Computed values

4H-SiC (space group P6₃mc), interstitial phosphorus, 4H structure, charge state +1, electron-phonon scattering not included, defect density 1e20 cm^-3 by HSE06 (partly with r²SCAN force constants) + T-matrix and Boltzmann transport (remark: the same calculation in r2SCAN missed its lab check on dopants that give free carriers; the defect's scattering is probably a little low; from a small supercell, whose images affect the defect strongly) => mean phonon-defect scattering rate from the force-constant change alone (2 THz) 0.95 ns⁻¹, mean phonon-defect scattering rate from the force-constant change alone (3 THz) 6.3 ns⁻¹, mean phonon-defect scattering rate from the force-constant change alone (4 THz) 29 ns⁻¹, mean phonon-defect scattering rate from the force-constant change alone (6 THz) 190 ns⁻¹, mean phonon-defect scattering rate from the force-constant change alone (8 THz) 180 ns⁻¹, mean phonon-defect scattering rate from the force-constant change alone (12 THz) 150 ns⁻¹
corundum (Al₂O₃), interstitial fluorine, defect charge -1, concentration 1e20 cm⁻³, carrier-phonon scattering not included by r²SCAN + T-matrix and Boltzmann transport (remark: this method missed its lab check on dopants that give free carriers; the defect's scattering is probably a little low) => mean phonon-defect scattering rate from the force-constant change alone (2 THz) 0.50 ns⁻¹, mean phonon-defect scattering rate from the force-constant change alone (3 THz) 2.5 ns⁻¹, mean phonon-defect scattering rate from the force-constant change alone (4 THz) 7.9 ns⁻¹, mean phonon-defect scattering rate from the force-constant change alone (6 THz) 63 ns⁻¹, mean phonon-defect scattering rate from the force-constant change alone (8 THz) 130 ns⁻¹, mean phonon-defect scattering rate from the force-constant change alone (12 THz) 160 ns⁻¹
cubic BN, substitutional zinc impurity at the boron site, defect charge -1, concentration 1e20 cm⁻³, carrier-phonon scattering not included by r²SCAN + T-matrix and Boltzmann transport (remark: this method missed its lab check on dopants that give free carriers; the defect's scattering is probably a little low) => mean phonon-defect scattering rate from the force-constant change alone (3 THz) 0.062 ns⁻¹, mean phonon-defect scattering rate from the force-constant change alone (4 THz) 0.20 ns⁻¹, mean phonon-defect scattering rate from the force-constant change alone (6 THz) 1.2 ns⁻¹, mean phonon-defect scattering rate from the force-constant change alone (8 THz) 5.5 ns⁻¹, mean phonon-defect scattering rate from the force-constant change alone (12 THz) 94 ns⁻¹, mean phonon-defect scattering rate from the force-constant change alone (16 THz) 120 ns⁻¹
B4 ZnO, substitutional zirconium impurity at the zinc site, defect charge +2, concentration 1e20 cm⁻³, carrier-phonon scattering not included by r²SCAN + T-matrix and Boltzmann transport (remark: this method missed its lab check on dopants that give free carriers; the defect's scattering is probably a little low; the change in the bonds probably reaches beyond the atoms calculated; the longest shear waves are probably too slow) => mean phonon-defect scattering rate from the force-constant change alone (0.5 THz) 1.4 ns⁻¹, mean phonon-defect scattering rate from the force-constant change alone (1 THz) 20 ns⁻¹
wurtzite AlN, substitutional calcium impurity at the aluminum site, defect charge -1, concentration 1e20 cm⁻³, carrier-phonon scattering not included by HSE06 (partly with r²SCAN force constants) + T-matrix and Boltzmann transport (remark: the same calculation in r2SCAN missed its lab check on dopants that give free carriers; the defect's scattering is probably a little low) => mean phonon-defect scattering rate from the force-constant change alone (2 THz) 0.72 ns⁻¹, mean phonon-defect scattering rate from the force-constant change alone (3 THz) 4.8 ns⁻¹, mean phonon-defect scattering rate from the force-constant change alone (4 THz) 29 ns⁻¹, mean phonon-defect scattering rate from the force-constant change alone (6 THz) 200 ns⁻¹, mean phonon-defect scattering rate from the force-constant change alone (8 THz) 89 ns⁻¹, mean phonon-defect scattering rate from the force-constant change alone (12 THz) 39 ns⁻¹
diamond-cubic Ge (space group Fd-3m), interstitial H, charge -1, no free-carrier scattering, 1e20 defects/cm³ by HSE06 (partly with r²SCAN force constants) + T-matrix and Boltzmann transport (remark: the same calculation in r2SCAN missed its lab check on dopants that give free carriers; from a small supercell, whose images affect the defect strongly) => mean phonon-defect scattering rate from the force-constant change alone (0.5 THz) 0.020 ns⁻¹, mean phonon-defect scattering rate from the force-constant change alone (1 THz) 0.40 ns⁻¹, mean phonon-defect scattering rate from the force-constant change alone (1.5 THz) 5.0 ns⁻¹, mean phonon-defect scattering rate from the force-constant change alone (2 THz) 44 ns⁻¹, mean phonon-defect scattering rate from the force-constant change alone (3 THz) 26 ns⁻¹, mean phonon-defect scattering rate from the force-constant change alone (4 THz) 17 ns⁻¹
monoclinic Ga₂O₃, interstitial hydrogen, defect charge +1, concentration 1e20 cm⁻³, carrier-phonon scattering not included by HSE06 (partly with r²SCAN force constants) + T-matrix and Boltzmann transport (remark: the same calculation in r2SCAN missed its lab check on dopants that give free carriers; the defect's scattering is probably a little low) => mean phonon-defect scattering rate from the force-constant change alone (1.5 THz) 0.33 ns⁻¹, mean phonon-defect scattering rate from the force-constant change alone (2 THz) 1.4 ns⁻¹, mean phonon-defect scattering rate from the force-constant change alone (3 THz) 5.9 ns⁻¹, mean phonon-defect scattering rate from the force-constant change alone (4 THz) 38 ns⁻¹, mean phonon-defect scattering rate from the force-constant change alone (6 THz) 44 ns⁻¹
β-Si3N4 (space group P63/m), Ga on Si's site, charge -1, no free-carrier scattering, 1e20 defects/cm³ by r²SCAN + T-matrix and Boltzmann transport (remark: this method missed its lab check on dopants that give free carriers; the defect's scattering is probably a little low; this method makes the pure crystal's conductivity far too high) => mean phonon-defect scattering rate from the force-constant change alone (2 THz) 0.18 ns⁻¹, mean phonon-defect scattering rate from the force-constant change alone (3 THz) 2.5 ns⁻¹, mean phonon-defect scattering rate from the force-constant change alone (4 THz) 4.0 ns⁻¹, mean phonon-defect scattering rate from the force-constant change alone (6 THz) 30 ns⁻¹, mean phonon-defect scattering rate from the force-constant change alone (8 THz) 90 ns⁻¹, mean phonon-defect scattering rate from the force-constant change alone (12 THz) 86 ns⁻¹
zinc-blende GeSi (space group F-43m), Cr on Ge's site, ordered model, neutral, 2 unpaired electrons, 1e20 defects/cm³ by r²SCAN + T-matrix and Boltzmann transport (remark: this method missed its lab check; leaves out scattering by the defect's spin or reorientation; the real, disordered material conducts heat much less well) => mean phonon-defect scattering rate from the force-constant change alone (0.5 THz) 0.028 ns⁻¹, mean phonon-defect scattering rate from the force-constant change alone (1 THz) 0.47 ns⁻¹, mean phonon-defect scattering rate from the force-constant change alone (1.5 THz) 2.8 ns⁻¹, mean phonon-defect scattering rate from the force-constant change alone (2 THz) 14 ns⁻¹, mean phonon-defect scattering rate from the force-constant change alone (3 THz) 96 ns⁻¹, mean phonon-defect scattering rate from the force-constant change alone (4 THz) 60 ns⁻¹
cubic BAs (space group F-43m), Co on B's site, charge -1, 3 unpaired electrons, no free-carrier scattering, 1e20 defects/cm³ by r²SCAN + T-matrix and Boltzmann transport (remark: this method missed its lab check on dopants that give free carriers; leaves out scattering by the defect's spin or reorientation) => mean phonon-defect scattering rate from the force-constant change alone (1.5 THz) 0.20 ns⁻¹, mean phonon-defect scattering rate from the force-constant change alone (2 THz) 0.66 ns⁻¹, mean phonon-defect scattering rate from the force-constant change alone (3 THz) 4.5 ns⁻¹, mean phonon-defect scattering rate from the force-constant change alone (4 THz) 43 ns⁻¹, mean phonon-defect scattering rate from the force-constant change alone (6 THz) 57 ns⁻¹, mean phonon-defect scattering rate from the force-constant change alone (8 THz) 30 ns⁻¹
cubic ZnSe, substitutional boron impurity at the zinc site, defect charge +1, concentration 1e20 cm⁻³, carrier-phonon scattering not included by HSE06 (partly with r²SCAN force constants) + T-matrix and Boltzmann transport (remark: the same calculation in r2SCAN missed its lab check on dopants that give free carriers; the defect's scattering is probably a little low) => mean phonon-defect scattering rate from the force-constant change alone (0.5 THz) 0.023 ns⁻¹, mean phonon-defect scattering rate from the force-constant change alone (1 THz) 0.60 ns⁻¹, mean phonon-defect scattering rate from the force-constant change alone (1.5 THz) 6.8 ns⁻¹, mean phonon-defect scattering rate from the force-constant change alone (2 THz) 31 ns⁻¹, mean phonon-defect scattering rate from the force-constant change alone (3 THz) 70 ns⁻¹
zinc-blende GaAs, substitutional aluminum impurity at the gallium site, charge q = 0, n_def = 1×10²⁰ cm⁻³ by HSE06 (partly with r²SCAN force constants) + T-matrix and Boltzmann transport (remark: the same calculation in r2SCAN missed its lab check) => mean phonon-defect scattering rate from the force-constant change alone (0.5 THz) 0.00021 ns⁻¹, mean phonon-defect scattering rate from the force-constant change alone (1 THz) 0.0046 ns⁻¹, mean phonon-defect scattering rate from the force-constant change alone (1.5 THz) 0.038 ns⁻¹, mean phonon-defect scattering rate from the force-constant change alone (2 THz) 0.37 ns⁻¹, mean phonon-defect scattering rate from the force-constant change alone (3 THz) 1.0 ns⁻¹, mean phonon-defect scattering rate from the force-constant change alone (4 THz) 0.054 ns⁻¹
ZnInGaO4 (space group R3m), Mg on Ga's site, ordered model, charge -1, no free-carrier scattering, 1e20 defects/cm³ by r²SCAN + T-matrix and Boltzmann transport (remark: this method missed its lab check on dopants that give free carriers; the defect's scattering is probably a little low; the real, disordered material conducts heat much less well) => mean phonon-defect scattering rate from the force-constant change alone (0.5 THz) 0.0033 ns⁻¹, mean phonon-defect scattering rate from the force-constant change alone (1 THz) 0.046 ns⁻¹, mean phonon-defect scattering rate from the force-constant change alone (1.5 THz) 0.20 ns⁻¹, mean phonon-defect scattering rate from the force-constant change alone (2 THz) 0.75 ns⁻¹, mean phonon-defect scattering rate from the force-constant change alone (3 THz) 15 ns⁻¹, mean phonon-defect scattering rate from the force-constant change alone (4 THz) 9.4 ns⁻¹
MgO (space group Fm-3m), Zn on Mg's site, neutral, 1e20 defects/cm³ by HSE06 (partly with r²SCAN force constants) + T-matrix and Boltzmann transport (remark: the same calculation in r2SCAN missed its lab check) => mean phonon-defect scattering rate from the force-constant change alone (2 THz) 0.016 ns⁻¹, mean phonon-defect scattering rate from the force-constant change alone (3 THz) 0.078 ns⁻¹, mean phonon-defect scattering rate from the force-constant change alone (4 THz) 0.24 ns⁻¹, mean phonon-defect scattering rate from the force-constant change alone (6 THz) 1.5 ns⁻¹, mean phonon-defect scattering rate from the force-constant change alone (8 THz) 23 ns⁻¹, mean phonon-defect scattering rate from the force-constant change alone (12 THz) 14 ns⁻¹
rutile SnO₂ (space group P4₂/mnm), substitutional nitrogen impurity at the oxygen site, defect charge -1, concentration 1e20 cm⁻³, carrier-phonon scattering not included by HSE06 (partly with r²SCAN force constants) + T-matrix and Boltzmann transport (remark: the same calculation in r2SCAN missed its lab check on dopants that give free carriers; the defect's scattering is probably a little low) => mean phonon-defect scattering rate from the force-constant change alone (1.5 THz) 0.074 ns⁻¹, mean phonon-defect scattering rate from the force-constant change alone (2 THz) 0.30 ns⁻¹, mean phonon-defect scattering rate from the force-constant change alone (3 THz) 4.6 ns⁻¹, mean phonon-defect scattering rate from the force-constant change alone (4 THz) 14 ns⁻¹, mean phonon-defect scattering rate from the force-constant change alone (6 THz) 23 ns⁻¹, mean phonon-defect scattering rate from the force-constant change alone (8 THz) 34 ns⁻¹
diamond cubic Si, substitutional magnesium atom, defect charge -2, concentration 1e20 cm⁻³, carrier-phonon scattering not included by PBEsol (partly with r²SCAN force constants) + T-matrix and Boltzmann transport (remark: the same calculation in r2SCAN missed its lab check on dopants that give free carriers) => mean phonon-defect scattering rate from the force-constant change alone (1 THz) 0.32 ns⁻¹, mean phonon-defect scattering rate from the force-constant change alone (1.5 THz) 1.9 ns⁻¹, mean phonon-defect scattering rate from the force-constant change alone (2 THz) 13 ns⁻¹, mean phonon-defect scattering rate from the force-constant change alone (3 THz) 200 ns⁻¹, mean phonon-defect scattering rate from the force-constant change alone (4 THz) 150 ns⁻¹, mean phonon-defect scattering rate from the force-constant change alone (6 THz) 100 ns⁻¹
B3 AlSb, substitutional germanium impurity at the aluminum site, defect charge +1, concentration 1e20 cm⁻³, carrier-phonon scattering not included by r²SCAN + T-matrix and Boltzmann transport (remark: this method missed its lab check on dopants that give free carriers; the defect's scattering is probably a little low) => mean phonon-defect scattering rate from the force-constant change alone (0.5 THz) 0.0032 ns⁻¹, mean phonon-defect scattering rate from the force-constant change alone (1 THz) 0.088 ns⁻¹, mean phonon-defect scattering rate from the force-constant change alone (1.5 THz) 1.5 ns⁻¹, mean phonon-defect scattering rate from the force-constant change alone (2 THz) 10 ns⁻¹, mean phonon-defect scattering rate from the force-constant change alone (3 THz) 7.8 ns⁻¹
cubic AlP, substitutional yttrium impurity at the aluminum site, charge q = 0, n_def = 1×10²⁰ cm⁻³ by PBEsol (partly with r²SCAN force constants) + T-matrix and Boltzmann transport (remark: the same calculation in r2SCAN missed its lab check; from a small supercell, whose images affect the defect strongly) => mean phonon-defect scattering rate from the force-constant change alone (1 THz) 0.62 ns⁻¹, mean phonon-defect scattering rate from the force-constant change alone (1.5 THz) 4.9 ns⁻¹, mean phonon-defect scattering rate from the force-constant change alone (2 THz) 51 ns⁻¹, mean phonon-defect scattering rate from the force-constant change alone (3 THz) 130 ns⁻¹, mean phonon-defect scattering rate from the force-constant change alone (4 THz) 75 ns⁻¹, mean phonon-defect scattering rate from the force-constant change alone (6 THz) 41 ns⁻¹
wurtzite GaN, substitutional gadolinium impurity at the gallium site, charge q = 0, n_def = 1×10²⁰ cm⁻³ by HSE06 (partly with r²SCAN force constants) + T-matrix and Boltzmann transport (remark: the same calculation in r2SCAN missed its lab check; from a small supercell, whose images affect the defect strongly) => mean phonon-defect scattering rate from the force-constant change alone (1 THz) 0.18 ns⁻¹, mean phonon-defect scattering rate from the force-constant change alone (1.5 THz) 1.0 ns⁻¹, mean phonon-defect scattering rate from the force-constant change alone (2 THz) 3.8 ns⁻¹, mean phonon-defect scattering rate from the force-constant change alone (3 THz) 46 ns⁻¹, mean phonon-defect scattering rate from the force-constant change alone (4 THz) 95 ns⁻¹, mean phonon-defect scattering rate from the force-constant change alone (6 THz) 25 ns⁻¹
zinc-blende InP, substitutional erbium impurity at the indium site, charge q = 0, n_def = 1×10²⁰ cm⁻³ by r²SCAN + T-matrix and Boltzmann transport (remark: this method missed its lab check) => mean phonon-defect scattering rate from the force-constant change alone (0.5 THz) 0.085 ns⁻¹, mean phonon-defect scattering rate from the force-constant change alone (1 THz) 2.1 ns⁻¹, mean phonon-defect scattering rate from the force-constant change alone (1.5 THz) 26 ns⁻¹, mean phonon-defect scattering rate from the force-constant change alone (2 THz) 33 ns⁻¹, mean phonon-defect scattering rate from the force-constant change alone (3 THz) 9.8 ns⁻¹
zinc-blende BP, substitutional titanium impurity at the boron site, q = +1, Ti relaxed off-site, no electron–phonon scattering, defect density 1e20 cm⁻³ by PBEsol (partly with r²SCAN force constants) + T-matrix and Boltzmann transport (remark: the same calculation in r2SCAN missed its lab check on dopants that give free carriers; from a small supercell, whose images affect the defect strongly) => mean phonon-defect scattering rate from the force-constant change alone (1.5 THz) 0.16 ns⁻¹, mean phonon-defect scattering rate from the force-constant change alone (2 THz) 0.52 ns⁻¹, mean phonon-defect scattering rate from the force-constant change alone (3 THz) 3.0 ns⁻¹, mean phonon-defect scattering rate from the force-constant change alone (4 THz) 12 ns⁻¹, mean phonon-defect scattering rate from the force-constant change alone (6 THz) 180 ns⁻¹, mean phonon-defect scattering rate from the force-constant change alone (8 THz) 150 ns⁻¹
zinc-blende AlAs (space group F-43m), W on Al's site, charge +1, 2 unpaired electrons, no free-carrier scattering, 1e20 defects/cm³ by r²SCAN + T-matrix and Boltzmann transport (remark: this method missed its lab check on dopants that give free carriers; the defect's scattering is probably a little low; leaves out scattering by the defect's spin or reorientation) => mean phonon-defect scattering rate from the force-constant change alone (0.5 THz) 0.0073 ns⁻¹, mean phonon-defect scattering rate from the force-constant change alone (1 THz) 0.13 ns⁻¹, mean phonon-defect scattering rate from the force-constant change alone (1.5 THz) 0.75 ns⁻¹, mean phonon-defect scattering rate from the force-constant change alone (2 THz) 2.8 ns⁻¹, mean phonon-defect scattering rate from the force-constant change alone (3 THz) 16 ns⁻¹, mean phonon-defect scattering rate from the force-constant change alone (4 THz) 22 ns⁻¹
zinc-blende InAs (space group F-43m), Sb on In's site, charge +2, no free-carrier scattering, 1e20 defects/cm³ by HSE06 (partly with r²SCAN force constants) + T-matrix and Boltzmann transport (remark: the same calculation in r2SCAN missed its lab check on dopants that give free carriers; the defect's scattering is probably a little low) => mean phonon-defect scattering rate from the force-constant change alone (0.5 THz) 0.012 ns⁻¹, mean phonon-defect scattering rate from the force-constant change alone (1 THz) 0.33 ns⁻¹, mean phonon-defect scattering rate from the force-constant change alone (1.5 THz) 20 ns⁻¹, mean phonon-defect scattering rate from the force-constant change alone (2 THz) 40 ns⁻¹
zinc-blende GaP (space group F-43m), Sb on P's site, neutral, 1e20 defects/cm³ by r²SCAN + T-matrix and Boltzmann transport (remark: this method missed its lab check) => mean phonon-defect scattering rate from the force-constant change alone (0.5 THz) 0.0010 ns⁻¹, mean phonon-defect scattering rate from the force-constant change alone (1 THz) 0.019 ns⁻¹, mean phonon-defect scattering rate from the force-constant change alone (1.5 THz) 0.15 ns⁻¹, mean phonon-defect scattering rate from the force-constant change alone (2 THz) 0.95 ns⁻¹, mean phonon-defect scattering rate from the force-constant change alone (3 THz) 24 ns⁻¹
wurtzite BeO (space group P6₃mc), interstitial hydrogen, defect charge +1, concentration 1e20 cm⁻³, carrier-phonon scattering not included by r²SCAN + T-matrix and Boltzmann transport (remark: this method missed its lab check on dopants that give free carriers; the defect's scattering is probably a little low; rough, as an atom is too loosely held to be harmonic) => mean phonon-defect scattering rate from the force-constant change alone (3 THz) 14 ns⁻¹, mean phonon-defect scattering rate from the force-constant change alone (4 THz) 100 ns⁻¹, mean phonon-defect scattering rate from the force-constant change alone (6 THz) 230 ns⁻¹, mean phonon-defect scattering rate from the force-constant change alone (8 THz) 89 ns⁻¹, mean phonon-defect scattering rate from the force-constant change alone (12 THz) 84 ns⁻¹, mean phonon-defect scattering rate from the force-constant change alone (16 THz) 140 ns⁻¹